DFT results

## BiZn3Pd12 (P4/mmm, No. 123), neutral bismuth-on-palladium antisite defect (Bi_Pd) (site 3 of 5), 32-atom supercell, referenced to the pure elements
r2SCAN+SOC results
remark: doubtful: it includes the strain energy of another functional's geometry
energy of formation: 0.28 eV